Computed values

[DFT (r2SCAN)] LaAl2Si2 (space group P-3m1): formation energy = -0.46 eV/atom